| Compound | Symmetry | System | Theory | Remark | Result |
|---|---|---|---|---|---|
| free-standing 1T-SnSe₂ monolayer with Pb at the Sn site | - | - | HSE06 | not checked against measurements | formation energy when neutral (from fcc Pb and α-Sn) 1.15 eV |
| chlorinated monoclinic HfO₂(1̄11) with 2.3 terminal Cl per nm² and 6.9 bridging Cl per nm² | - | recoil ejection of O from the surface, kick along the outward normal to the O atom, which has 4 O-Hf bonds to the surface and lies 3.14 Å below the highest atom, 1.31 nm² cell at 0 K | r2SCAN | - | mean length of its O-Hf bonds to the surface (before the kick) 2.20 Å; Bader charge of the kicked O (before the kick) -1.33 e; mean Bader charge of the Hf bonded to it (before the kick) 2.58 e |
| the reaction N2H4* → 2 NH2* on Rh(111) precovered with 9.9 CO per nm² | - | 1.01 nm² cell | optB88-vdW//rev-vdW-DF2 | the same calculation in rev-vdW-DF2 missed its lab check on clean surfaces' barriers | activation barrier from the adsorbed reactant 1.11 eV; reverse activation barrier from the separately adsorbed products 1.42 eV; energy of the transition state less that on the clean surface, both relative to the gas 0.38 eV |
| Ti on Ni's site in amorphous Ni55W45 | - | mean over sites | r2SCAN | not checked against measurements; a learned potential made the glass; only 2 sites gave a value; sites were chosen for an easy hop of the host's atom | binding energy to a neighbouring Ni vacancy (positive if they attract) 0.02 eV |
| rutile GeO2 | P42/mnm | As on Ge's site next to F on O's site, charge +1, spin 1/2, about Cs symmetry, nucleus: O with 2 Ge at 1.88 to 1.89 Å and 1 As at 1.93 Å, 1.93 Å from the atom with the most spin, mean of 2 alike | DD-PBE0 on HSE06 geometries | this charge is never the stable one | isotropic ¹⁷O hyperfine coupling a -116 MHz; axial ¹⁷O hyperfine coupling b (A∥ = a + 2b) -15.9 MHz; quadrupole coupling eQVzz/h of ¹⁷O 8.21 MHz; net spin on the atom (in its Voronoi cell) 0.098 electrons |
| OH⁻ cleavage of the Si-O bond in Si(OSiH₃)(OH)₂-OH, a cluster model of SiO₂, in aqueous solution | - | 3 further explicit waters, etchant at 1 mol/L, associative path | DLPNO-CCSD(T)/CBS//B3LYP-D4 plus ωB97M-V/SMD solvation | this method missed its lab check | Gibbs energy barrier at 25 °C (largest rise from the reactants or any minimum reached first) 56.7 kJ/mol; log10 of the Eyring rate per bond in s⁻¹ (25 °C, 1 mol/L of etchant) 2.9 |
| P21/c monoclinic phase of ZrO₂ with Sn dopants occupying 6.25% of cation sites | - | clamped to the polar phase's (111) plane at +2% biaxial strain, in its own lowest orientation, one quasi-random Zr30Sn2O64 cell | PBEsol | not checked against measurements | shortest edge of the pseudocubic cell 4.961 Å; middle edge of the pseudocubic cell 5.127 Å; longest edge of the pseudocubic cell 5.328 Å |
| amorphous In-Ga-Zn oxide (In:Ga:Zn = 2:1:1) | - | Zn atom (bonded to 4 O; 3.10 Å from the defect) at an O vacancy (charge +2; the missing O was bonded to 1 In and 2 Ga; nearest metals Ga at 1.7 Å, Ga at 2.2 Å, In at 2.3 Å, Zn at 3.1 Å and In at 3.3 Å) | r2SCAN | such values missed their lab check; a learned potential made the glass; includes a lasting rearrangement of the glass | quadrupole coupling C_Q of ⁶⁷Zn 45.6 MHz; field-gradient asymmetry η 0.46 |